Calculated properties

Q: What does MS2 give for perovskite KMgF3 (Pm-3m)?
A: The calculated band gap is 7.91 eV.

Task: estimate the DFT (PBEsol) result for the (11-20) surface of In2AlPSb2 (P3m1) (6.5 Å film).
Answer: calculated band gap 0.38 eV

Task: estimate the HSE06@PBE result for In$_{2}$SeS (P$\bar{3}$m1).
Answer: calculated band gap 1.23 eV

Q: What does DFT (r2SCAN) give for stannic oxide (P6$_{2}$22)?
A: The calculated band gap is 2.53 eV.
In experiments on SnO2 (P42/mnm), the band gap is 3.6 eV (bulk).